Calculated properties

crystal, case, method, remark, 0 K thermochemical limit for the reaction [eV]
gas-phase dissociative electron attachment e⁻ + TiCp(OH) → Ti(OH) + Cp⁻, -, PBE0-D3(BJ)//ωB97X-D3(BJ), not checked against measurements; a ground state's spin is unsure, 2.71
the gas-phase dissociative ionization e⁻ + W(CO)5(N2) → W(CO)5⁺ + N2 + 2 e⁻, -, PBE0-D3(BJ)//ωB97X-D3(BJ), not checked against measurements, 9.42
electron-impact ion-pair formation from gas-phase ScCl3(PH3) giving ScCl2(PH3)⁺ and Cl⁻, -, CCSD(T)//ωB97X-D3(BJ), not checked against measurements, 8.10
gas-phase dissociative electron attachment e⁻ + AlCl(NMe2) → AlCl + NMe2⁻, -, r2SCAN-D4//ωB97X-D3(BJ), not checked against measurements, 1.62
Cl⁻ production by DEA to gas-phase MoCl5(AsH3) with MoCl4(AsH3) as the neutral fragment, -, PBE0-D3(BJ)//ωB97X-D3(BJ), not checked against measurements, -1.71
Cl⁻ production by DEA to gas-phase InCl(OH2) with In(OH2) as the neutral fragment, -, PBE0-D3(BJ)//ωB97X-D3(BJ), not checked against measurements, 1.07
F⁻ production by DEA to gas-phase CF4 with CF3 as the neutral fragment, -, r2SCAN-D4//ωB97X-D3(BJ), not checked against measurements, 2.11
the gas-phase dissociative ionization e⁻ + GaH2(SiMe3) → GaH(SiMe3)⁺ + H + 2 e⁻, -, PBE0-D3(BJ)//ωB97X-D3(BJ), not checked against measurements, 9.02
the gas-phase ion-pair formation e⁻ + GeH2Br2 → GeH2Br⁺ + Br⁻ + e⁻, -, CCSD(T)//ωB97X-D3(BJ), not checked against measurements, 8.02
electron-impact ion-pair formation of Zn⁺ and F⁻ from gas-phase ZnF, -, ωB97M-V//ωB97X-D3(BJ), not checked against measurements, 8.98
gas-phase ion-pair formation e⁻ + AsH2(SiMe3) → AsH(SiMe3)⁺ (rearranged) + H⁻ + e⁻, -, B2GP-PLYP-D3(BJ)//ωB97X-D3(BJ), not checked against measurements, 9.94
gas-phase ion-pair formation e⁻ + Fe(CO)3(OH2) → Fe(CO)2(OH2)⁻ (as loosely held pieces) + CO⁺ + e⁻, -, B2GP-PLYP-D3(BJ)//ωB97X-D3(BJ), not checked against measurements; spin-contaminated; a ground state's spin is unsure, 15.13
gas-phase dissociative electron attachment e⁻ + SiF(NHMe) → Si(NHMe)⁻ + F, -, PBE0-D3(BJ)//ωB97X-D3(BJ), not checked against measurements; a ground state's spin is unsure, 5.96
the gas-phase dissociative ionization e⁻ + Si(SH)2 → Si(SH) + SH⁺ + 2 e⁻, -, r2SCAN-D4//ωB97X-D3(BJ), not checked against measurements, 13.85
CF3CO⁺ formation from gas-phase CF3COF (e⁻ + CF3COF → CF3CO⁺ + F + 2e⁻), parent molecule: trifluoroacetyl fluoride, ωB97M-V//ωB97X-D3(BJ), -, 13.65
gas-phase dissociative electron attachment e⁻ + BHMeCl → BMeCl⁻ + H, -, r2SCAN-D4//ωB97X-D3(BJ), not checked against measurements, 3.83
the gas-phase dissociative ionization e⁻ + NiHF → NiH⁺ + F + 2 e⁻, -, r2SCAN-D4//ωB97X-D3(BJ), not checked against measurements, 13.09
electron-impact ion-pair formation from gas-phase ZnI2 giving ZnI⁺ and I⁻, -, CCSD(T)//ωB97X-D3(BJ), not checked against measurements, 8.53
gas-phase dissociative ionization e⁻ + OsCp2 → OsCp⁺ + Cp + 2 e⁻, -, B2GP-PLYP-D3(BJ)//ωB97X-D3(BJ), not checked against measurements, 13.04
the gas-phase dissociative ionization e⁻ + TaCl3(OH) → TaCl2(OH) + Cl⁺ + 2 e⁻, -, r2SCAN-D4//ωB97X-D3(BJ), not checked against measurements; a ground state's spin is unsure, 17.44
the gas-phase dissociative electron attachment e⁻ + MoH(CO)3 → Mo(CO)3 + H⁻, -, B2GP-PLYP-D3(BJ)//ωB97X-D3(BJ), not checked against measurements, 1.00
electron-impact ion-pair formation from gas-phase TiCl(OH) giving Ti(OH)⁺ and Cl⁻, -, PBE0-D3(BJ)//ωB97X-D3(BJ), not checked against measurements; an electronic state is unsure, 8.03
RuO2F⁺ formation from gas-phase RuO3F (e⁻ + RuO3F → RuO2F⁺ + O + 2e⁻), -, B2GP-PLYP-D3(BJ)//ωB97X-D3(BJ), not checked against measurements; the double hybrid and the other functionals disagree; a ground state's spin is unsure; spin-contaminated, 15.05
gas-phase dissociative electron attachment e⁻ + iPr-amd → (CH3)2CHNC(CH3)NC(CH3)2 + H⁻, "parent molecule: the neutral radical of the N,N'-diisopropylacetamidinato ligand", ωB97M-V//ωB97X-D3(BJ), not checked against measurements, 0.55
dissociative electron attachment to gas-phase Sc(NH2)2 forming NH2⁻ and Sc(NH2), -, ωB97M-V//ωB97X-D3(BJ), not checked against measurements, 3.12
dissociative electron attachment to gas-phase MgI(OH) forming OH⁻ and MgI, -, CCSD(T)//ωB97X-D3(BJ), not checked against measurements, 2.91
electron-impact ion-pair formation from gas-phase RuCl4 giving RuCl3⁺ and Cl⁻, -, PBE0-D3(BJ)//ωB97X-D3(BJ), not checked against measurements; a ground state's spin is unsure, 8.40
the gas-phase dissociative ionization e⁻ + SiFCl2I → SiFCl2⁺ + I + 2 e⁻, -, PBE0-D3(BJ)//ωB97X-D3(BJ), not checked against measurements, 11.41
gas-phase dissociative electron attachment e⁻ + PhEt → Ph + C2H5⁻, parent molecule: ethylbenzene, r2SCAN-D4//ωB97X-D3(BJ), not checked against measurements, 4.36
the gas-phase ion-pair formation e⁻ + GeMe(CF3) → GeMe⁺ + CF3⁻ + e⁻, -, B2GP-PLYP-D3(BJ)//ωB97X-D3(BJ), not checked against measurements, 8.06
gas-phase dissociative ionization e⁻ + AlMe2Br → AlMeBr⁺ + CH3 + 2 e⁻, -, B2GP-PLYP-D3(BJ)//ωB97X-D3(BJ), not checked against measurements, 10.24
the gas-phase ion-pair formation e⁻ + FeCpCl(CO)2 → FeCl(CO)2⁺ + Cp⁻ + e⁻, -, PBE0-D3(BJ)//ωB97X-D3(BJ), not checked against measurements, 8.61